- substitutional Zn on the Ni site of the Σ9(221)[11̄0] symmetric tilt grain boundary in CsCl-type NiAl, number of solute atoms per unit GB area = 1.35 nm⁻²: r2SCAN meta-GGA (remark: a lower structure may exist) minimum Zn-Ni distance 2.39 Å, minimum Zn-Al distance 2.48 Å, q_Bader(Zn solute) -0.91 e, Δδn (normal expansion, relative to clean GB) 0.05 Å